Simulation summary

Q: What does r2SCAN give for MnSrN₂ (No. 64)?
A: The calculated direct band gap is 0.30 eV.

Task: estimate the r2SCAN+rVV10 result for PdCs₂Cl₆ (No. 225).
Answer: calculated direct band gap 1.53 eV

Task: estimate the HSE06 result for CrSeBr (No. 59).
Answer: calculated direct band gap 1.07 eV

Q: What does HSE06 give for C₁₂H₈Br₂CoN₄ (No. 58)?
A: The calculated direct band gap is 3.01 eV.

In experiments on PbCa2 (Pnma), the band gap is 0.46 eV (PbCl2 type).
Task: estimate the HSE06 result for PbCa₂ (No. 62).
Answer: calculated direct band gap 0.36 eV, calculated electronic band gap E_g with SOC included 0.21 eV and calculated E_g^dir (with SOC) 0.21 eV

Task: estimate the HSE06 result for Eu2ScNbO7 (Imma).
Answer: calculated direct band gap 2.63 eV

Task: estimate the r2SCAN+rVV10 result for Pd₂GeO₆ (No. 12).
Answer: calculated direct band gap 1.86 eV

Task: estimate the HSE06 result for C₁₀H₉N₃O₂ (No. 2).
Answer: calculated direct band gap 2.71 eV and calculated electronic band gap E_g with SOC included 2.69 eV

Task: estimate the HSE06 result for Co₃Cs₄F₁₀ (No. 2).
Answer: calculated direct band gap 4.84 eV

Task: estimate the HSE06 result for Zn₂Tl₂KF₇ (No. 139).
Answer: calculated direct band gap 5.10 eV, calculated electronic band gap E_g with SOC included 4.89 eV and calculated E_g^dir (with SOC) 4.89 eV

Task: estimate the HSE06 result for PtCs₂Br₂Cl₂ (No. 25).
Answer: calculated direct band gap 3.29 eV, calculated electronic band gap E_g with SOC included 3.00 eV and calculated E_g^dir (with SOC) 3.00 eV

Q: What does HSE06 give for NbNa₃F₇ (No. 8)?
A: The calculated direct band gap is 2.28 eV.